First-principles data

With DFT-PBEsol, we obtain for Na4CuPdF8 [P-1] a magnetic moment of 0.1 μB/atom.
With DFT-r2SCAN, we obtain for RbFeTe2 [C2/c] (under biaxial strain of +0.75% in the (100) plane) a magnetic moment of 0.0 μB/atom.
Calculations on CdMn3Se4 [P-3m1] (at 1.5 GPa) with DFT-PBE yield a magnetic moment of 0.6 μB/atom.
With revPBE, we obtain for Ni7Ru [Fm-3m] (remark: doubtful) a magnetic moment of 0.5 μB/atom.
Calculations on GdAgPb [P63/mmc] with DFT-PBE yield a magnetic moment of 2.4 μB/atom.
Calculations on Fe2CoNi [Pmmm] with LAK yield a magnetic moment of 2.0 μB/atom.
With DFT (LDA), we obtain for ferrous selenide [P63/mmc] a magnetic moment of 0.9 μB/atom.
With DFT-PBE, we obtain for Co2Ti2SiGe [P-6m2] a magnetic moment of 0.4 μB/atom.
With DFT-PBEsol, we obtain for Fe7Co4Ni3 [P4/mmm] a magnetic moment of 2.0 μB/atom.
Calculations on BaTi2HfO6 [R32] with DFT-r2SCAN yield a magnetic moment of 0.2 μB/atom.
With BLYP, we obtain for NiGeC [F-43m] (same cell size and shape as NiSiC) a magnetic moment of 0.0 μB/atom.
Calculations on manganese aluminium boride MAB phase (uniaxial strain ε = +1% along [100]) with WC yield a magnetic moment of 0.1 μB/atom.
With DFT (LDA), we obtain for ZnMnTe2 [Pmmm] a magnetic moment of 0.0 μB/atom.
Calculations on FeNiB [Cm] with DFT-PBE yield a magnetic moment of 0.7 μB/atom.
Calculations on CrNbN2 [P-6m2] with DFT-PBEsol (remark: doubtful) yield a magnetic moment of 0.2 μB/atom.
With DFT-r2SCAN, we obtain for Ag2VO3F [C2/c] a magnetic moment of 0.0 μB/atom.